bare TiN(100) surface, reaction [C4H11Si]* + Ru(tmm)(CO)3 → [C4H11Si]Ru(tmm)(CO)2* + CO (Ru(tmm)(CO)3 = tricarbonyl(trimethylenemethane)ruthenium) at a full inhibitor layer of butylsilane (bound by SiH3(nBu) → SiC4H11* + ½ H2; 5.6 per nm²), less one molecule per cell,, in-plane cell area 1.78 nm², pressure of the gas 10 Pa by transition-state theory on optB88-vdW//r2SCAN+rVV10 (remark: not checked against measurements; from a constrained structure, not a true saddle; the final products' energy is unknown; with estimated vibrations) => log10 of the site-normalized net reaction rate in s⁻¹ at 150 °C, with competing channels neglected -50.5, log10 of the site-normalized net reaction rate in s⁻¹ at 250 °C, with competing channels neglected -41.3, log10 of the site-normalized net reaction rate in s⁻¹ at 350 °C, with competing channels neglected -35.1
amorphous MoO3 with 4.1 OH/nm² (model of the native oxide on Mo), reaction BuPO3H2* → BuPO3H2 at a full inhibitor layer of butylphosphonic acid (bound by BuPO3H2 + OH* → PC4H10O3* + H2O; 3.4 per nm²), simulation cell cross-section 1.46 nm² by transition-state theory on r2SCAN+rVV10 (remark: this method missed its lab check on layers' densities and losses; from a constrained structure, not a true saddle; one patch of a glass that a learned potential made; with estimated vibrations) => log10 of the site-normalized net reaction rate in s⁻¹ at 150 °C, with competing channels neglected -8.6, log10 of the site-normalized net reaction rate in s⁻¹ at 250 °C, with competing channels neglected -3.0, log10 of the site-normalized net reaction rate in s⁻¹ at 350 °C, with competing channels neglected 0.7, log10 of the site-normalized net reaction rate in s⁻¹ at 450 °C, with competing channels neglected 2.8
Si(100)-(2×1), with one OH and one H on each dimer, and every OH on the same side of the row, reaction Si-H* + Hf(NEtMe)4 → Si-Hf(NEtMe)3* + HNEtMe (Hf(NEtMe)4 = tetrakis(ethylmethylamido)hafnium), 1.18 nm² cell, gas at 10 Pa by transition-state theory on optB88-vdW//r2SCAN+rVV10 (remark: r2SCAN+rVV10 missed its lab check on sticking probabilities; crowded by its periodic images; with estimated vibrations) => log10 of the site-normalized net reaction rate in s⁻¹ at 150 °C, with competing channels neglected -0.7, log10 of the site-normalized net reaction rate in s⁻¹ at 250 °C, with competing channels neglected -1.5, log10 of the site-normalized net reaction rate in s⁻¹ at 350 °C, with competing channels neglected -2.1, log10 of the site-normalized net reaction rate in s⁻¹ at 450 °C, with competing channels neglected -2.5
bare W(110) surface, reaction [C7H5O2]* + MoCl5 → Cl* + [C7H5O2]MoCl4* at a full inhibitor layer of benzoic acid (bound by PhCOOH → C7H5O2* + ½ H2; 2.0 per nm²), in-plane cell area 1.48 nm², pressure of the gas 10 Pa by transition-state theory on rev-vdW-DF2//r2SCAN+rVV10 (remark: not checked against measurements; from a constrained structure, not a true saddle; the product can fall back, so it assumes a further step that takes 1 s; with estimated vibrations) => log10 of the site-normalized net reaction rate in s⁻¹ at 250 °C, with competing channels neglected -1.6, log10 of the site-normalized net reaction rate in s⁻¹ at 400 °C, with competing channels neglected -4.3, log10 of the site-normalized net reaction rate in s⁻¹ at 550 °C, with competing channels neglected -6.0